Calculated properties

RuCp2 adsorbed on bare β-Mo2N(001), molecular adsorbate, areal density 0.69 nm⁻² by r2SCAN+rVV10 (remark: partly dissociated, with a bond stretched by over 18%; the surface is metastable, as it has a lower form) → Φ(with adsorbate) − Φ(without adsorbate) -0.27 eV